crystal  symmetry  case  functional  surface energy γ [J m-2]
PtCdAl2  Cmcm, no. 63  (0 1 0) surface plane  DFT (r2SCAN)  1.02